r2SCAN gives ScZr2TaC4 [P2/m] a number of 3d electrons per scandium atom in filled states of 1.8, a number of 4d electrons per zirconium atom in filled states of 2.8, a number of 5d electrons per tantalum atom in filled states of 3.5, a number of 2p electrons per carbon atom in filled states of 3.3 and a C 2p-band center vs. E_F (occupied states) of -2.72 eV.

r2SCAN predicts that KNbMoO6 [P3] has a number of 3p electrons per potassium atom in filled states of 6.0, an occupied K 3p band centre relative to the VBM of -10.25 eV, a number of 4d electrons per niobium atom in filled states of 2.5, an occupied Nb 4d band centre relative to the VBM of -2.88 eV, a number of 4d electrons per molybdenum atom in filled states of 3.3 and an occupied Mo 4d band centre relative to the VBM of -3.81 eV.

r2SCAN gives Mg2(OH)3Cl [Pnma] a number of 2p electrons per oxygen atom in filled states of 5.3, an occupied O 2p band centre relative to the VBM of -1.81 eV, a number of 1s electrons per hydrogen atom in filled states of 0.3, an occupied H 1s band centre relative to the VBM of -4.64 eV, a number of 3p electrons per chlorine atom in filled states of 5.7 and an occupied Cl 3p band centre relative to the VBM of -1.17 eV.

r2SCAN gives Cu2ZrSeS2 [C2/m] a number of 3d electrons per copper atom in filled states of 9.7, an occupied Cu 3d band centre relative to the VBM of -2.54 eV, a number of 4d electrons per zirconium atom in filled states of 2.8, a number of 4p electrons per selenium atom in filled states of 4.7, an occupied Se 4p band centre relative to the VBM of -3.07 eV and a number of 3p electrons per sulfur atom in filled states of 4.8.

r2SCAN gives Li5AlS4 [P21/m] a number of 3p electrons per aluminum atom in filled states of 1.7, a number of 3p electrons per sulfur atom in filled states of 5.2 and an occupied S 3p band centre relative to the VBM of -1.57 eV.

r2SCAN+rVV10 gives C12H16CdN2O10 [P-1] a number of 2p electrons per nitrogen atom in filled states of 3.6, an occupied N 2p band centre relative to the VBM of -4.46 eV, a number of 1s electrons per hydrogen atom in filled states of 0.5, an occupied H 1s band centre relative to the VBM of -6.77 eV, a number of 4d electrons per cadmium atom in filled states of 10 and an occupied Cd 4d band centre relative to the VBM of -6.25 eV.

r2SCAN gives Nb14WGe [Cmmm] a number of 4p electrons per germanium atom in filled states of 2.9 and a Ge 4p-band center vs. E_F (occupied states) of -3.46 eV.

r2SCAN predicts that KB3N2H12 [Cmcm] has a number of 3p electrons per potassium atom in filled states of 6.0, an occupied K 3p band centre relative to the VBM of -11.76 eV, a number of 2p electrons per boron atom in filled states of 2.3, an occupied B 2p band centre relative to the VBM of -1.53 eV, a number of 2p electrons per nitrogen atom in filled states of 4.1 and an occupied N 2p band centre relative to the VBM of -4.93 eV.

r2SCAN+U gives Li3FeV(PO4)2(OH)2 [P1] a number of 3d electrons per iron atom in filled states of 6.2, an occupied Fe 3d band centre relative to the VBM of -3.24 eV, a number of 3d electrons per vanadium atom in filled states of 3.1, an occupied V 3d band centre relative to the VBM of -2.50 eV, a number of 1s electrons per hydrogen atom in filled states of 0.3 and an occupied H 1s band centre relative to the VBM of -7.43 eV.

r2SCAN predicts that PdPtAl2 [P21] has a number of 4d electrons per palladium atom in filled states of 9.3, a Pd 4d-band center vs. E_F (occupied states) of -3.79 eV, a number of 5d electrons per platinum atom in filled states of 9.0, a Pt 5d-band center vs. E_F (occupied states) of -4.05 eV, a number of 3p electrons per aluminum atom in filled states of 2.2 and an Al 3p-band center vs. E_F (occupied states) of -4.27 eV.

r2SCAN+U gives CuZrF6 [I4/mmm] a number of 3d electrons per copper atom in filled states of 9.0, an occupied Cu 3d band centre relative to the VBM of -2.78 eV, a number of 4d electrons per zirconium atom in filled states of 1.5, an occupied Zr 4d band centre relative to the VBM of -3.78 eV, a number of 2p electrons per fluorine atom in filled states of 5.6 and an occupied F 2p band centre relative to the VBM of -2.88 eV.

r2SCAN predicts that CaLa2Ag6 [P6/mmm] has a number of 5d electrons per lanthanum atom in filled states of 2.3, a La 5d-band center vs. E_F (occupied states) of -2.07 eV, a number of 4f electrons per lanthanum atom in filled states of 0.1, a La 4f-band center vs. E_F (occupied states) of -1.94 eV, a number of 4d electrons per silver atom in filled states of 9.8 and an Ag 4d-band center vs. E_F (occupied states) of -5.04 eV.